{"formula": "fcc aluminum", "xc": "PET-MAD-S 1.6 (machine-learned potential)", "bulk modulus B [GPa]": 83, "experimental value": "bulk modulus 70 GPa (approximate)"}
{"formula": "PdPtSi2", "sg": "Pmn2_1", "case": "+1.5% uniaxial strain along [010]", "xc": "DFT (r2SCAN)", "a [angstrom]": 3.523, "unit-cell parameter b [angstrom]": 5.667, "length of lattice vector c [angstrom]": 6.021, "D_calc [g cm⁻³]": 9.881, "average nearest-neighbor distance [angstrom]": 2.433, "shortest Si–X distance (X in the first shell) [angstrom]": 2.423}
{"formula": "O6PbSrTi2", "sg": "Fm-3m", "xc": "DFT-PBEsol", "mean atomic volume [Å^3/atom]": 11.9}
{"formula": "WMo2Si6", "sg": "C222", "case": "-3% biaxial strain in the (001) plane", "xc": "DFT-PBE", "total energy per atom referenced to zero strain [meV/atom]": 34.63, "average in-plane normal stress (+ tensile, − compressive) [GPa]": -14.43}